reaction Ti(C6H6)2* → Ti(cyclo[CCHCHCHCHCH])(C6H6)* + H* on Si-terminated C54-TiSi2(111) precovered with 15.4 Si per nm², surface cell area 1.82 nm²
functional: rev-vdW-DF2
remark: the barrier may be too high, as the path starts above the reactants' lowest state; the layer is metastable; the barrier may be too low, as DFT didn't follow the whole path
dTS(C-H), breaking bond: 1.50 angstrom
transition-state imaginary-mode wavenumber with immobile slab atoms, sign dropped: 683 1/cm
net Bader charge of the adsorbate at the transition state: -0.15 e
ZPE difference between transition state and initial state: -0.15 eV

wurtzite OZn (P63mc), N_O center, charge 0, spin 1/2, about Cs symmetry, nucleus: Zn with 3 O at 1.95 to 1.99 Å and 1 N at 1.98 Å, 1.98 Å from the atom with the most spin, mean of 2 alike
functional: DD-PBE0 on HSE06 geometries
remark: its structure isn't quite that of the measured centre; the isotropic part lacks core polarization
isotropic hyperfine coupling constant of ⁶⁷Zn: -4.20 MHz
axial hyperfine parameter b(⁶⁷Zn) (where A∥ = a + 2b): 5.38 MHz